1. ordered Cd0.2Zn0.8Se0.8Te0.2 (Imm2, No. 44), 1 GPa: HSE06 hybrid DFT (remark: without LO-TO splitting) highest-frequency Γ mode without LO–TO splitting 233 cm^-1